Simulation summary

amorphous SiOCN with 11 at.% H (Si40O40N18C10H14 model), reaction Si-C + CH3OH → Si-OCH3 + H-C of one molecule with one Si-C bond, at one 1.91 Å bond picked for a low transition state, with the attacked Si bonded to 1 O and 3 C, and the leaving C to 4 Si at angles of 106°, 107° and 122° to the bond, with the molecule beside it, before it reacts by r2SCAN+rVV10 (remark: the glass is a bond-switching model) -> partial charge of the attacked silicon from Bader analysis 2.88 e, Bader charge of the leaving carbon -2.78 e, Bader charge on the O atom of the molecule -1.18 e, net Bader charge on the transferring H 0.61 e
TiAl (titanium aluminide) in #123, L10 structure, in shear on (111) along [1-10], other stresses relaxed by RPBE (remark: not checked against measurements) -> critical engineering shear strain at the stress peak 21 %
hydroxylated (101) surface of α-cristobalite SiO2, 4.9 OH nm⁻², all single silanols, reaction O-SbCl2* + Te(SiMe3)2 → O-SbCl(Te(SiMe3))* + SiMe3Cl (ligand swap with a co-reactant; following O-H* + SbCl3 → O-SbCl2* + HCl; the grafted Sb is bonded to one O of the surface), 1.63 nm² cell by HSE06-D3(BJ)//r2SCAN+rVV10 (remark: not checked against measurements) -> adsorption energy prior to reaction, negative for binding -1.20 eV, reaction energy from separated reactants to separated products -0.59 eV, ΔE_rxn from the separated reactants to the separated products, at the most favourable site found -0.89 eV, reaction energy from separated reactants to adsorbed products, before desorption -1.43 eV, desorption energy of the gaseous product 0.85 eV
C (carbon) in #227, (Be(C) + Sn(C)) complex, in its lowest form at each charge by DD-r2SCAN -> minimum eigenvalue of the elastic dipole tensor P(q = +1), electron chemical potential at the VBM (positive for a defect that expands the host) 23.7 eV, intermediate principal double-force moment of the defect (elastic dipole, positive = expansive), charge +1, Fermi level at the top of the valence band 51.8 eV, maximum eigenvalue of the elastic dipole tensor P_ij for q = +1 and E_F = E_VBM (positive = expansive) 60.2 eV
monoclinic (P21/c) Hf0.5Zr0.5O2 with Sc on 12.5% of the cation sites and Mo on 6.25% of the cation sites, stress-free, one quasi-random Hf13Zr13Sc4Mo2O64 cell by PBEsol (remark: not checked against measurements) -> energy relative to the polar o-phase (Pca2_1) -58.4 meV per formula unit
uncovered (111) face of In2O3 in its bixbyite form, surface In atom (bonded to 5 O, and to F of the adsorbate; 1.0 Å below the adsorbate-free surface's top heavy atom; one of 2 alike) beside intact adsorbed MoF6, coverage 0.56 per nm² by PBEsol ΔSCF on r2SCAN+rVV10 geometries (remark: its lab check passed, but had no case like this; partly dissociated, with a bond stretched by over 18%; its calibration, in a metal, may not carry over; at best metastable, as a reacted form is lower; a bond of the surface opens) -> In 3d5/2 core ionization energy (relative to the vacuum level of the surface with no adsorbate, calibrated using one experimental peak) 449.42 eV
zircon-type hafnium silicate, Co(Hf), charge 0, spin 5/2, about Cs symmetry, nucleus: O with 1 Si at 1.66 Å and 1 Hf at 2.15 Å, 2.78 Å from the atom with the most spin by HSE06 -> ¹⁷O isotropic hyperfine coupling constant -9.77 MHz, anisotropic ¹⁷O hyperfine coupling constant b (A∥ = a + 2b) -23.4 MHz, eQV_zz/h at the ¹⁷O nucleus -12.8 MHz, asymmetry parameter η 0.66, Voronoi atomic spin population ρ 0.738 electrons, atomic s spin population ρ_s (PAW sphere) 0.012 electrons
the reaction MoO2I2* → MoOI2* + O* on Mo(110) precovered with 10.7 O per nm², 1.12 nm² cell by RPBE//rev-vdW-DF2 (remark: the layer has a lower arrangement that the search missed; the barrier may be far too high, as the path may not begin at the reactant's lowest pose; the layer rearranges into a higher form than its reference, and a lower one may exist) -> E_a,app (from the gas-phase reactant) -0.46 eV, change in transition-state energy from the clean surface, with both energies relative to the gas 3.17 eV